Simulation summary

YScPt₄Al₂ [P-6m2], Ni substitutional on Al, 1/8 substitution by PET-OMat-S (machine-learned potential) → substitution energy 1.74 eV
Cu₂Cr₃TaS₈ [P2/m], Ti substitutional on Cr (site 2 of 2), 1/6 substitution by DFT-r2SCAN (remark: not the ground state; doubtful: it includes the strain energy of another functional's geometry) → substitution energy -1.38 eV
Cd₂SSe [P-4m2], Te substitutional on Se, 1/8 substitution by DFT-PBEsol → substitution energy 0.52 eV
Y₂MnAuC [P4/mmm], B substitutional on C, 1/6 substitution by SOGGA (remark: doubtful: it includes the strain energy of another functional's geometry) → substitution energy 1.26 eV